Calculated properties

r2SCAN predicts that Si2N2O (Cmc21) (sinoite structure, axes c < b < a, in tension along [001], other stresses relaxed) has a bond distance r_Si–N (bond with the largest elongation, ε_tensile = 0%) of 1.720 Å, a bond distance r_Si–N (bond with the largest elongation, ε_tensile = 1%) of 1.727 Å, a bond distance r_Si–N (bond with the largest elongation, ε_tensile = 2.5%) of 1.737 Å, a bond distance r_Si–N (bond with the largest elongation, ε_tensile = 5%) of 1.758 Å, a bond distance r_Si–N (bond with the largest elongation, ε_tensile = 7.5%) of 1.783 Å and a bond distance r_Si–N (bond with the largest elongation, ε_tensile = 10%) of 1.813 Å.